Calculated properties

We ran r²SCAN+rVV10 on a C atom (in C6H15O3Si; bonded to 3 H and C; one of 3 alike) of reacted Si(OEt)4 (split into C6H15O3Si (on Si) and C2H5O (on Si)) on bare Si(100), with buckled dimers (p(2×2)) (coverage 0.85 per nm²) (remark: other products may be lower) and found that its C–H bond length is 1.09 Å, its bond length d(C-C) is 1.50 Å and its vertical distance above the highest heavy atom of the adsorbate-free surface is 2.0 Å.

We ran r²SCAN+rVV10 on a C atom (in CH3; bonded to 3 H, and to Si of the surface) of reacted GaMe3 (split into C2H6Ga (on O) and CH3 (on Si)) on amorphous SiO2 surface with Si-CH3 species at an areal density of 4.1 nm⁻² (coverage 0.69 per nm²) (remark: one small patch, and a learned potential made the glass; other products may be lower) and found that its C–H bond length is 1.09 Å, its C–Si bond length to the surface is 1.86 Å and its vertical distance above the highest heavy atom of the adsorbate-free surface is -0.5 Å.

We ran r²SCAN+rVV10 on a C atom (in C5H5; bonded to H and 2 C, and to In of the surface) of reacted MgCp2 (split into C5H5Mg (on O and Zn) and C5H5 (on In)) on bare amorphous InGaZnO4 (coverage 0.86 per nm²) (remark: one small patch, and a learned potential made the glass; other products may be lower) and found that its C–H bond length is 1.08 Å, its shortest C-C bond distance is 1.46 Å, its maximum C–C bond length is 1.47 Å, its C–In bond length to the surface is 2.21 Å and its vertical distance above the highest heavy atom of the adsorbate-free surface is 1.1 Å.

We ran r²SCAN+rVV10 on a C atom (bonded to 2 H, C and S) of intact adsorbed BuSH on Ir(111), with a quarter layer of O in fcc hollows (2×2) (coverage 0.98 per nm²) and found that its C–H bond length is 1.09 Å, its bond length d(C-C) is 1.52 Å, its C–S bond length is 1.84 Å and its vertical distance above the highest heavy atom of the adsorbate-free surface is 2.2 Å.

We ran r²SCAN+rVV10 on a C atom (bonded to H and 2 O) of intact adsorbed HCOOH on bare CoSi2(111), ending in a Si-Co-Si trilayer (coverage 0.91 per nm²) (remark: at best metastable, as a reacted form is lower) and found that its C–H bond length is 1.09 Å, its d_min(C–O) is 1.25 Å, its d_max(C–O) is 1.28 Å and its vertical distance above the highest heavy atom of the adsorbate-free surface is 2.7 Å.

When a C atom (in C9H21HfO3; bonded to H, O and 2 C; one of 3 alike) of the adsorbed product of the step O-H* + Hf(OiPr)4 → O-Hf(OiPr)3* + iPrOH on hydroxylated m-HfO2(-111) with terminal and bridging OH coverages of 2.3 and 2.3 nm⁻² (coverage 0.76 per nm²) is calculated with r²SCAN+rVV10 (remark: the product may have lower forms), the C–H bond length is 1.10 Å, the C–O bond length is 1.41 Å, the bond length d(C-C) is 1.52 Å and the vertical distance above the highest heavy atom of the adsorbate-free surface is 4.0 Å.

When a C atom (bonded to H and 2 C, and to Ti of the surface) of intact adsorbed (benzene)(1,3-cyclohexadiene)ruthenium on bare TiN(100) surface (coverage 0.86 per nm²) is calculated with r²SCAN+rVV10 (remark: partly dissociated, with a bond stretched by over 18%), the C–H bond length is 1.09 Å, the shortest C-C bond distance is 1.37 Å, the maximum C–C bond length is 1.44 Å, the C–Ti bond length to the surface is 2.56 Å and the vertical distance above the highest heavy atom of the adsorbate-free surface is 2.4 Å.

We ran r²SCAN+rVV10 on a C atom (in C3H7Cl2Si; bonded to 2 H, C and Si) of reacted Si(nPr)Cl3 (split into C3H7Cl2Si (on Ru) and Cl (on Ru)) on clean Ru(0001) (coverage 0.99 per nm²) (remark: other products may be lower) and found that its C–H bond length is 1.10 Å, its bond length d(C-C) is 1.53 Å, its C–Si bond length is 1.87 Å and its vertical distance above the highest heavy atom of the adsorbate-free surface is 3.7 Å.

When a C atom (bonded to 3 H and Ga) of gaseous methylgallium (GaMe) (isolated molecule) is calculated with r²SCAN+rVV10, the C–H bond length is 1.10 Å and the C–Ga bond length is 2.02 Å.

When a C atom (in C6H16HfN2; bonded to 2 H, N and C; C-N 1.45 Å, C-C 1.52 Å) of the adsorbed product of the step O-H* + O-Hf(NEtMe)3* → (O)2Hf(NEtMe)2* + HNEtMe (earlier: Hf(NEtMe)4 binds at O-H and loses NEtMe as HNEtMe) on hydroxylated α-Al2O3(0001), with 15.3 bridging OH per nm² (coverage 0.73 per nm²) is calculated with r²SCAN+rVV10 (remark: the product may have lower forms), the C–H bond length is 1.10 Å and the vertical distance above the highest heavy atom of the adsorbate-free surface is 3.5 Å.

We ran r²SCAN+rVV10 on a C atom (bonded to H, 2 C and Ru; one of 5 alike) of intact adsorbed RuCp2 on bare W(110) (coverage 0.88 per nm²) (remark: partly dissociated, with a bond stretched by over 18%) and found that its C–H bond length is 1.08 Å, its shortest C-C bond distance is 1.43 Å, its maximum C–C bond length is 1.48 Å, its C–Ru bond length is 2.21 Å and its vertical distance above the highest heavy atom of the adsorbate-free surface is 2.9 Å.

We ran r²SCAN+rVV10 on a C atom (bonded to 3 H and C; one of 4 alike) of gaseous tetraethylgermane (GeEt4) (isolated molecule) and found that its C–H bond length is 1.09 Å and its bond length d(C-C) is 1.53 Å.

We ran r²SCAN+rVV10 on a C atom (bonded to H, 2 C and Zr; one of 5 alike) of intact adsorbed ZrCp(NMe2)3 on clean Rh(111) (coverage 1.01 per nm²) and found that its C–H bond length is 1.08 Å, its shortest C-C bond distance is 1.40 Å, its maximum C–C bond length is 1.42 Å, its C–Zr bond length is 2.64 Å and its vertical distance above the highest heavy atom of the adsorbate-free surface is 5.1 Å.

We ran r²SCAN+rVV10 on a C atom (bonded to 3 H and C) of gaseous N,N'-dimethylacetamidine (HMe-amd) (isolated molecule) and found that its C–H bond length is 1.09 Å and its bond length d(C-C) is 1.50 Å.

When a C atom (in C3H9Si; bonded to 3 H and Si, and to Al of the surface) of reacted SiMe3Cl (split into C3H9Si (on Al and N) and Cl (on Al)) on bare AlN(10-10) surface (coverage 1.08 per nm²) is calculated with r²SCAN+rVV10 (remark: other products may be lower), the C–H bond length is 1.10 Å, the C–Si bond length is 1.95 Å, the C–Al bond length to the surface is 2.26 Å and the vertical distance above the highest heavy atom of the adsorbate-free surface is 2.1 Å.

When a C atom (bonded to H and 2 C; one of 5 alike) of intact adsorbed aniline on bare GaN(10-10) surface (coverage 1.01 per nm²) is calculated with r²SCAN+rVV10, the C–H bond length is 1.08 Å, the bond length d(C-C) is 1.39 Å and the vertical distance above the highest heavy atom of the adsorbate-free surface is 3.0 Å.

When a C atom (bonded to H and 2 C, and to Si of the surface; one of 3 alike) of intact adsorbed aniline on clean NiSi(010) (Pnma setting, b the shortest axis) (coverage 0.89 per nm²) is calculated with r²SCAN+rVV10 (remark: the thin slab distorts; the surface is metastable, as it has a lower form), the C–H bond length is 1.09 Å, the shortest C-C bond distance is 1.44 Å, the maximum C–C bond length is 1.50 Å, the C–Si bond length to the surface is 2.02 Å and the vertical distance above the highest heavy atom of the adsorbate-free surface is 2.0 Å.

When a C atom (in C2H5; bonded to 3 H and C) of reacted ZnEt2 (split into C2H5Zn (on As) and C2H5 (on Ga)) on bare GaAs(110) surface (coverage 0.74 per nm²) is calculated with r²SCAN+rVV10 (remark: other products may be lower), the C–H bond length is 1.09 Å, the bond length d(C-C) is 1.52 Å and the vertical distance above the highest heavy atom of the adsorbate-free surface is 2.8 Å.

When a C atom (in C2H5; bonded to 2 H and C, and to 3 Mo of the surface; one of 2 alike) of the adsorbed product of the step ZnEt* → Zn* + Et* (earlier: ZnEt2 dissociates at its bond to Et) on clean Mo(110) (coverage 0.89 per nm²) is calculated with r²SCAN+rVV10 (remark: the product may have lower forms), the C–H bond length is 1.12 Å, the bond length d(C-C) is 1.52 Å, the shortest adsorbate–surface C–Mo distance is 2.26 Å, the distance from C to the farthest surface Mo atom bonded to it is 2.48 Å and the vertical distance above the highest heavy atom of the adsorbate-free surface is 1.8 Å.

When a C atom (bonded to 3 H and C; one of 2 alike) of intact adsorbed AlMe2(OiPr) on bare NiAl(110) surface (coverage 1.08 per nm²) is calculated with r²SCAN+rVV10, the C–H bond length is 1.09 Å, the bond length d(C-C) is 1.51 Å and the vertical distance above the highest heavy atom of the adsorbate-free surface is 3.6 Å.

We ran r²SCAN+rVV10 on a C atom (bonded to 3 H and C; one of 12 alike) of gaseous tetrakis(tert-butoxo)zirconium (Zr(OtBu)4) (isolated molecule) and found that its C–H bond length is 1.09 Å and its bond length d(C-C) is 1.53 Å.

When a C atom (bonded to 2 H, C and Ga; one of 3 alike) of intact adsorbed GaEt3 on amorphous Si3N4 surface with 4.3 NH2 and 4.3 NH groups per nm² (coverage 0.86 per nm²) is calculated with r²SCAN+rVV10 (remark: one small patch, and a learned potential made the glass; the surface is metastable, as it has a lower form), the C–H bond length is 1.10 Å, the bond length d(C-C) is 1.53 Å, the C–Ga bond length is 2.00 Å and the vertical distance above the highest heavy atom of the adsorbate-free surface is 0.3 Å.

We ran r²SCAN+rVV10 on a C atom (bonded to H, 2 C and In; one of 5 alike) of gaseous (cyclopentadienyl)indium (InCp) (isolated molecule) and found that its C–H bond length is 1.08 Å, its bond length d(C-C) is 1.42 Å and its C–In bond length is 2.61 Å.

When a C atom (bonded to H and 2 C; one of 2 alike) of intact adsorbed NiCp2 on bare RuAl(110) surface (coverage 1.00 per nm²) is calculated with r²SCAN+rVV10 (remark: partly dissociated, with a bond stretched by over 18%), the C–H bond length is 1.09 Å, the shortest C-C bond distance is 1.38 Å, the maximum C–C bond length is 1.48 Å and the vertical distance above the highest heavy atom of the adsorbate-free surface is 2.4 Å.

We ran r²SCAN+rVV10 on a C atom (in C3H10NSi; bonded to 3 H and Si; one of 3 alike) of reacted SiMe3(NHSiMe3) (split into C3H9Si (on O) and C3H10NSi (on Zr)) on bare, unpassivated (-111) surface of the monoclinic polymorph of ZrO2 (coverage 0.75 per nm²) (remark: other products may be lower) and found that its C–H bond length is 1.09 Å, its C–Si bond length is 1.87 Å and its vertical distance above the highest heavy atom of the adsorbate-free surface is 3.6 Å.

When a C atom (bonded to H, C and S; one of 2 alike) of intact adsorbed thiophene on bare Cu(111) (coverage 1.14 per nm²) is calculated with r²SCAN+rVV10, the C–H bond length is 1.08 Å, the bond length d(C-C) is 1.37 Å, the C–S bond length is 1.73 Å and the vertical distance above the highest heavy atom of the adsorbate-free surface is 2.6 Å.